Calculated properties

m-zirconium dioxide, La-N pair (La<sub>Zr</sub>–N<sub>O</sub>), charge -1, spin 1/2, on the O site with 4 Zr at a mean 2.21 Å, about C1 symmetry, nucleus: Zr with 6 O at 2.06 to 2.26 Å and 1 N at 2.28 Å, 2.28 Å from the atom with the most spin | r2SCAN on HSE06 geometries (remark: this charge is never the stable one; the isotropic part is numerically unsure by about 3 MHz; the isotropic part lacks core polarization; in a test radical the isotropic part was over 25% off the all-electron value) | isotropic component of the ⁹¹Zr hyperfine tensor: 11.0 MHz